Compound & Symmetry & System & Theory & Remark & Result \\
\hline
ferroelectric orthorhombic HfO$_2$ & - & O$_{\mathrm{i}}$–H$_{\mathrm{i}}$, charge 0, spin 1/2, about C1 symmetry, nucleus: Hf with 7 O at 2.02 to 2.24 Å, 2.08 Å from the atom with the most spin & r²SCAN on HSE06 geometries & this charge is never the stable one; the electron may be partly the host's own; the isotropic part lacks core polarization & isotropic hyperfine coupling constant of ¹⁷⁷Hf -21.6 MHz; dipolar ¹⁷⁷Hf hyperfine coupling constant T (A∥ = a$_{iso}$ + 2T) -0.56 MHz \\
Mo(110), with half a layer of O in threefold hollows (2×1) & - & (dimethylamino)trimethylsilane adsorbed, 1.12 nm² cell, gas at 10 Pa & transition-state theory on rev-vdW-DF2//r²SCAN+rVV10 & not checked against measurements & log₁₀ of the equilibrium fractional surface coverage of the undissociated molecule at 250 °C, reactions excluded -8.9 \\
diamond cubic Si & No. 227 & C$_{\mathrm{i}}$–Sb$_{\mathrm{Si}}$, charge +2, spin 1/2, about Cs symmetry, nucleus: Si with 4 Si at 2.34 to 2.36 Å, 3.25 Å from the atom with the most spin, mean of 2 alike & HSE06 & - & Voronoi spin population of the atom 0.038 electrons; PAW-sphere s spin population of the atom 0.003 electrons; site-projected net spin of p character (PAW sphere) 0.016 electrons; d contribution to the site's PAW-sphere spin magnetisation 0.001 electrons \\
the gas-phase dissociative electron attachment e⁻ + MoCl4(NH2) → MoCl3(NH2)⁻ + Cl & - & - & CCSD(T)//ωB97X-D3(BJ) & not checked against measurements; some of this molecule's thresholds have a large triples correction & thermochemical threshold at 0 K 0.06 eV \\
Br$_2$ on the 0.25 ML fcc-O (2×2) precovered Ir(111) surface & - & coverage 0.98 per nm², intact & r²SCAN+rVV10 & not checked against measurements; at best metastable, as a reacted form is lower in r2SCAN+rVV10 & adsorbate binding energy E$_b$ (more negative = stronger binding) -1.31 eV \\
bare C54-TiSi2(001) & - & HfCl4 adsorbed on a full inhibitor layer of acetylacetone (enol) (bound by Hacac → C5H7O2* + H*; 2.6 per nm²), less one molecule per cell,, 1.57 nm² cell & r²SCAN+rVV10 & the slab has a lower form & shortest Cl–Ti distance between the molecule and the surface (Cl in the molecule, Ti in the surface) 2.45 Å; shortest Hf–Si distance between the molecule and the surface (Hf in the molecule, Si in the surface) 2.77 Å; precursor Hf height relative to the top of the undisturbed layer (highest heavy atom) -1.5 Å; net Bader charge of the adsorbed molecule -0.60 e \\
densified amorphous SiO2 & - & one CH4 molecule, at one cell's bottleneck, in a ring of 7 Si and 7 O atoms, centred 1.84 Å from the nearest atom of the undisturbed glass, closest contact H to O 1.99 Å & transition-state theory on r²SCAN+rVV10 & not checked against measurements; the glass is a bond-switching model; uncertain by an order of magnitude or more; a real film may be far more permeable & base-10 logarithm of the gas permeability of that cell in mol/(m·s·Pa) at 25 °C in the dilute limit -76.7; base-10 logarithm of the gas permeability of that cell in mol/(m·s·Pa) at 200 °C in the dilute limit -54.3; base-10 logarithm of the gas permeability of that cell in mol/(m·s·Pa) at 400 °C in the dilute limit -42.9; base-10 logarithm of the gas permeability of that cell in mol/(m·s·Pa) at 900 °C in the dilute limit -31.3 \\
amorphous InGaZnO4 & - & Ga atom (bonded to 4 O; 2.47 Å from the defect) at interstitial H (charge -1; as a hydroxyl; nearest metals Ga at 2.5 Å, Ga at 2.5 Å, Zn at 2.6 Å, Zn at 3.0 Å and In at 3.3 Å) & HSE06 on r²SCAN geometries & such values missed their lab check; a learned potential made the glass; it may ionize in a larger cell; metals trap two of the electrons, and in HSE06 such forms are almost never as stable as charge +1; includes a lasting rearrangement of the glass; the sign means little, as η is near 1 & C_Q(⁷¹Ga) -27.2 MHz \\
the aqueous cleavage of the Si-N bond of Si(NH2)2F-NHSiH3 (a cluster model of silicon nitride) by F⁻ & - & 2 further explicit waters, etchant at 1 mol/L, a second alternative to the lowest path found, associative path & ωB97M-V/C-PCM//B3LYP-D4 & this method missed its lab check; ωB97M-V's Si-N barriers are far below those from measured etch rates & free energy of activation ΔG$_{act}$ (25 °C, max. rise from reactants or any prior minimum) 72.8 kJ mol⁻¹ \\
gaseous Hf(SiH3)(OMe)3 & - & name: trimethoxo(silyl)hafnium & r²SCAN-D4//ωB97X-D3(BJ) & not checked against measurements & vertical ionization energy 8.38 eV; IP_ad 7.70 eV \\
4H-SiC & - & point defect H$_{\mathrm{C}}$, 4H polytype, quasi-cubic (k) C site, charge +1, H relaxed off the site, no free-carrier scattering, 1e20 defects/cm³ & HSE06 (partly with r²SCAN force constants) + T-matrix and Boltzmann transport & the same calculation in r2SCAN missed its lab check on dopants that give free carriers; the defect's scattering is probably a little low; from a small supercell, whose images affect the defect strongly; rough, as an atom is too loosely held to be harmonic & mean inverse phonon lifetime at 2 THz from defect-induced force-constant changes alone 10 ns⁻¹; mean inverse phonon lifetime at 3 THz from defect-induced force-constant changes alone 380 ns⁻¹; mean inverse phonon lifetime at 4 THz from defect-induced force-constant changes alone 130 ns⁻¹; mean inverse phonon lifetime at 6 THz from defect-induced force-constant changes alone 230 ns⁻¹; mean inverse phonon lifetime at 8 THz from defect-induced force-constant changes alone 160 ns⁻¹; mean inverse phonon lifetime at 12 THz from defect-induced force-constant changes alone 110 ns⁻¹ \\
Au & No. 225 & Ta substituting for Au at an intrinsic stacking fault (ISF) on (111) & RPBE on r²SCAN geometries & not checked against measurements & segregation energy at the site closest to the fault plane (negative = bound) 0.070 eV; ΔE$_{seg}$ (most favorable site near the fault, negative = segregation favored) 0.011 eV \\
amorphous indium gallium zinc oxide with an atomic ratio of In:Ga:Zn = 1:1:4 & - & O atom (bonded to 2 In and 2 Zn; 2.73 Å from the defect) at interstitial H (charge -1; as H on metal; nearest metals Zn at 1.6 Å, Zn at 2.0 Å, Zn at 2.5 Å, Zn at 2.7 Å and Zn at 3.1 Å) & r2SCAN & not checked against measurements; a learned potential made the glass; usually not the lowest form at this charge; without the cell's charged background, about 0.2 eV higher per unit of positive charge; with the core hole its sign may differ & initial-state ΔBE(O 1s) vs. the O mean in the defect-free film 0.40 eV; initial-state O 1s core-level binding energy shift relative to the same atom in the defect-free structure -0.38 eV \\
amorphous indium gallium zinc oxide with an atomic ratio of In:Ga:Zn = 10:1:1 & - & In atom (bonded to 5 O; 3.65 Å from the defect) at an O vacancy holding one H (charge -1; as H on metal; the missing O was bonded to 3 In; nearest metals In at 2.1 Å, In at 2.1 Å, In at 3.1 Å, In at 3.6 Å and Ga at 3.7 Å) & HSE06 on r²SCAN geometries & such values missed their lab check, which had only other elements; a learned potential made the glass; it may ionize in a larger cell; metals trap two of the electrons, and in HSE06 such forms are almost never as stable as charge +1; includes a lasting rearrangement of the glass & quadrupole coupling constant C_Q of ¹¹⁵In -268 MHz \\
the reaction Ru(CH2CHCHCH2)(PhEt)* + O* → Ru(cyclo[C(CHCH3)CHCHCHCHCH])(CH2CHCHCH2)* + OH* on Ru(0001) & - & PhEt: ethylbenzene & r²SCAN+rVV10//rev-vdW-DF2 & the same calculation in rev-vdW-DF2 missed its lab check; the barrier may be too low, as DFT didn't follow the whole path & ΔE‡ from the separately adsorbed reactants 1.73 eV \\
In$_2$O$_3$ with an amorphous structure & - & In atom (neighbours O at 2.12, 2.16, 2.17, 2.20 and 2.33 Å; H at 1.90 Å; nearest metal In at 3.21 Å; 1.9 Å from the defect) at an O vacancy holding two H (charge 0; as two H on metals; the missing O was bonded to 4 In; nearest metals In at 2.0 Å, In at 2.2 Å, In at 2.3 Å, In at 2.6 Å and In at 3.7 Å) & r²SCAN ΔSCF & not checked against measurements; a learned potential made the glass & In 3d BE shift vs. mean In BE of the defect-free film 0.13 eV \\